DFT results

α-W₂La₂O₉, nickel interstitial (Niᵢ); the study of a defect (r2SCAN, against HSE06's band edges); formation energy of the defect with the Fermi level at mid-gap, under growth conditions that favour it: -0.65 eV; interstitial formation energy at mid-gap (elemental reference): -0.65 eV